Simulation summary

OH-terminated α-cristobalite SiO₂(101) bearing 4.9 single Si–OH groups per square nanometer, C atom (in CH3Cl3MoO; bonded to 3 H and O) of the adsorbed product of the step O-MoCl4* + MeOH → O-MoCl3(OMe)* + HCl (earlier: MoCl5 binds at O-H and loses Cl as HCl), coverage 0.61 per nm² by r²SCAN ΔSCF on r²SCAN+rVV10 geometries (remark: not checked against measurements; the product may have lower forms) => binding-energy shift of the C 1s XPS peak relative to C attached to 3 H and one O in gaseous methyl alcohol -0.05 eV, initial-state part of the C 1s shift (relative to C bonded to 3 H and O in gaseous MeOH) 1.33 eV, final-state (screening) part of the C 1s shift (relative to C bonded to 3 H and O in gaseous MeOH) -1.38 eV